Computed values

1. hydroxylated α-Al$_{2}$O$_{3}$(0001) (15.3 bridging OH/nm²), loss peak (mostly the umbrella of CH3 bonded to Si) in the infrared difference spectrum (after less before, reacting groups only, field normal to the surface, 20 cm-1 line width) of the step O-SiMe3* + Al2Me6 → O-Al2Me5* + SiMe4 (earlier: SiMe3(NMe2) binds at O-H and loses NMe2 as HNMe2), A$_{cell}$ = 1.4 nm²: r²SCAN+rVV10 (remark: not checked against measurements; the product may have lower forms) infrared intensity lost (per cell, as that of one line of the same height) 27 km/mol
2. SiO$_{2}$ (amorphous, surface OH: 4.1 nm⁻²), loss peak (mostly the C-H stretch of CH bonded to two C and Ru) in the infrared difference spectrum (after less before, reacting groups only, field normal to the surface, 20 cm-1 line width) of the step O-H* + O-Ru(EtCp)* → (O)2Ru* + EtCpH (earlier: Ru(EtCp)(dmpd) binds at O-H and loses dmpd as Hdmpd; dmpd = 2,4-dimethylpentadienyl), A$_{cell}$ = 1.5 nm²: r²SCAN+rVV10 (remark: not checked against measurements; one small patch, and a learned potential made the glass; the product may have lower forms) infrared intensity lost (per cell, as that of one line of the same height) 3.2 km/mol